{"compound": "Cd3SiO5", "space_group": "P4/nmm", "system": "(001) surface, ending in half a plane of Cd over O", "method": "r²SCAN", "average surface stress (f_xx + f_yy)/2 (positive in tension) [N/m]": -1.5}
{"compound": "Sr3Ge2As4", "space_group": "#14", "system": "(10-1)-oriented surface, Ge-terminated, with GeAs beneath", "method": "r2SCAN+rVV10", "average surface stress (f_xx + f_yy)/2 (positive in tension) [N/m]": 0.4}
{"compound": "Os2YbSi2", "space_group": "#139", "system": "(103)-oriented surface, Os-terminated, with Si beneath", "method": "r²SCAN", "average surface stress (f_xx + f_yy)/2 (positive in tension) [N/m]": 0.8}
{"compound": "Pd13B2", "space_group": "P-1", "system": "(131) surface, ending in Pd13B2 over Pd13B2", "method": "r²SCAN", "average surface stress (f_xx + f_yy)/2 (positive in tension) [N/m]": 2.4}
{"compound": "monoclinic scandia", "system": "(20-1)-oriented surface, O-terminated, with O and 2 Sc beneath", "method": "r²SCAN", "average surface stress (f_xx + f_yy)/2 (positive in tension) [N/m]": 3.8}
{"compound": "YSc2In3Se6", "space_group": "C2/m", "system": "(131) surface, ending in 2 Se over YSc2In3Se2", "method": "r2SCAN+rVV10", "average surface stress (f_xx + f_yy)/2 (positive in tension) [N/m]": 0.4}
{"compound": "Zr8C2N", "space_group": "#12", "system": "(100)-oriented surface, Zr-terminated, with Zr3C beneath", "method": "r²SCAN", "average surface stress (f_xx + f_yy)/2 (positive in tension) [N/m]": 1.6}
{"compound": "Ni2SrGe", "space_group": "#194", "system": "(0001)-oriented surface, terminated by half a layer of Sr, with Ni beneath", "method": "r²SCAN", "average surface stress (f_xx + f_yy)/2 (positive in tension) [N/m]": 0.4}
{"compound": "Ti3O", "space_group": "#163", "system": "(11-22)-oriented surface, terminated by 3 Ti, with 2 O beneath", "method": "r²SCAN", "average surface stress (f_xx + f_yy)/2 (positive in tension) [N/m]": 2.2}
{"compound": "Cu4Ti3", "space_group": "#139", "system": "(101)-oriented surface, terminated by half a layer of Ti, with Cu and Ti beneath", "method": "r²SCAN", "average surface stress (f_xx + f_yy)/2 (positive in tension) [N/m]": 2.0}
{"compound": "GaZr3N", "space_group": "#63", "system": "(010)-oriented surface, terminated by half a layer of Ga, with 2 Zr beneath", "method": "r²SCAN", "average surface stress (f_xx + f_yy)/2 (positive in tension) [N/m]": 1.8}
{"compound": "Al2FeZr6", "space_group": "#189", "system": "(10-10)-oriented surface, Zr-terminated, with Al beneath", "method": "r²SCAN", "average surface stress (f_xx + f_yy)/2 (positive in tension) [N/m]": 1.2}
{"compound": "La2TeF4", "space_group": "#166", "system": "(10-14)-oriented surface, F-terminated, with F and La beneath", "method": "r²SCAN", "average surface stress (f_xx + f_yy)/2 (positive in tension) [N/m]": 0.7}
{"compound": "BaTa2O3(PO4)2", "space_group": "R-3m", "system": "(0001) surface, ending in half a plane of Ba over O", "method": "r²SCAN", "average surface stress (f_xx + f_yy)/2 (positive in tension) [N/m]": -0.2}
{"compound": "AuCoBa2N", "space_group": "#123", "system": "(110)-oriented surface, terminated by half a layer of Ba, with CoAuN beneath", "method": "r²SCAN", "average surface stress (f_xx + f_yy)/2 (positive in tension) [N/m]": 0.8}
{"compound": "Y4C3", "space_group": "#220", "system": "(110)-oriented surface, terminated by half a layer of Y, with Y beneath", "method": "r²SCAN", "average surface stress (f_xx + f_yy)/2 (positive in tension) [N/m]": 1.8}
{"compound": "MoYB4", "space_group": "#55", "system": "(010)-oriented surface, B-terminated, with B and Y beneath", "method": "r²SCAN", "average surface stress (f_xx + f_yy)/2 (positive in tension) [N/m]": -0.4}
{"compound": "NbKS2", "space_group": "#194", "system": "(10-10)-oriented surface, S-terminated, with KNb beneath", "method": "r²SCAN", "average surface stress (f_xx + f_yy)/2 (positive in tension) [N/m]": 0.5}
{"compound": "Ga2PtSc", "space_group": "#63", "system": "(010)-oriented surface, Pt-terminated, with 2 Ga beneath", "method": "r²SCAN", "average surface stress (f_xx + f_yy)/2 (positive in tension) [N/m]": 1.8}
{"compound": "Ru2Y2Si2C", "space_group": "#12", "system": "(100)-oriented surface, terminated by half a layer of C, with Y beneath", "method": "r²SCAN", "average surface stress (f_xx + f_yy)/2 (positive in tension) [N/m]": 1.4}
{"compound": "BaCaAg2As2", "space_group": "P-3m1", "system": "(10-11) surface, ending in half a plane of Ca over Ag", "method": "r2SCAN+rVV10", "average surface stress (f_xx + f_yy)/2 (positive in tension) [N/m]": 0.3}
{"compound": "Sc6Se5S", "space_group": "C2/m", "system": "(131) surface, ending in Sc over Sc4Se5S", "method": "r²SCAN", "average surface stress (f_xx + f_yy)/2 (positive in tension) [N/m]": 2.5}
{"compound": "HfTa2P", "space_group": "Cmcm", "system": "(100) surface, ending in HfTa2P over HfTa2P", "method": "r²SCAN", "average surface stress (f_xx + f_yy)/2 (positive in tension) [N/m]": 2.9}
{"compound": "HgGeSe", "space_group": "#11", "system": "(100)-oriented surface, Hg-terminated, with Se beneath", "method": "r2SCAN+rVV10", "average surface stress (f_xx + f_yy)/2 (positive in tension) [N/m]": 0.8}